Computed values

- Ba4Cu2Au in P1, P1 order: PBEsol density of states within about 0.4 eV of the Fermi energy 0.802 states/eV per atom, relative energy E_rel (reference: C2/m ordering) -1.747 meV atom⁻¹